crystal & space group & theory & electron effective mass [m0] \\
\hline
GeFBr & P21/m & DFT-HSE06 & 0.32 \\